First-principles data

the gas-phase reaction Lu(OMe)3 → LuH(OMe)2 + HCHO by transition-state theory on CCSD(T)//PBE0-D3(BJ) (remark: not checked against measurements; the saddle lies below the separated products) -> base-10 logarithm of the high-pressure limiting rate constant (in s⁻¹) at 200 °C -9.1, base-10 logarithm of the high-pressure limiting rate constant (in s⁻¹) at 300 °C -4.2, base-10 logarithm of the high-pressure limiting rate constant (in s⁻¹) at 400 °C -0.8
gas-phase reaction ZrCl3(OiPr) → ZrHCl3 + Me2CO by transition-state theory on CCSD(T)//PBE0-D3(BJ) (remark: not checked against measurements; the saddle lies below the separated products; a structure keeps a stray imaginary mode) -> base-10 logarithm of the high-pressure limiting rate constant (in s⁻¹) at 400 °C -2.0